We ran HSE06 on Ho2C2Te in C2/m and found that its average volume per atom is 19 Å³/atom.
We ran r2SCAN on Sc2Ni2Zn in P4/m and found that its average volume per atom is 16 Å³/atom.
We ran r2SCAN on Th3Si2S in Immm and found that its average volume per atom is 26 Å³/atom.
When Sr4MgIn3 in Im-3m is calculated with r2SCAN, the average volume per atom is 34 Å³/atom.
We ran r2SCAN on NaGaTe2 in I4/mcm and found that its average volume per atom is 29 Å³/atom.
We ran r2SCAN on Ba2YTaO6 in Fm-3m and found that its average volume per atom is 15 Å³/atom.
When Cu2InAlTe4 in I-4 is calculated with HSE06+D3, the average volume per atom is 28 Å³/atom.
We ran r²SCANh on SrMo3O10 in P21/c and found that its average volume per atom is 13 Å³/atom.